C1 P2 V5 [Pbam, No. 55]; r2SCAN meta-GGA; ΔHf: -0.82 eV per atom